First-principles data

We ran PET-MAD-S 1.6 (machine-learned potential) on tetragonal Ga<sub>8</sub>CuY<sub>2</sub> (space group No. 123) (uniaxially strained by -0.5% along [100]) and found that its volume is 18.4 Å³/atom.

We ran PBE on rhombohedral ordered KCl<sub>0.5</sub>Br<sub>0.5</sub> (space group No. 166) (uniaxially strained by +1.5% along [11-20]) and found that its volume is 34.8 Å³/atom.

We ran PBE on HfTiS4 (space group Cmmm) (+3% biaxial strain in the (001) plane) and found that its volume is 22.2 Å³/atom.

We ran PBEsol on Cd2AsF (space group R-3m) (at 10 GPa) and found that its volume is 15.6 Å³/atom.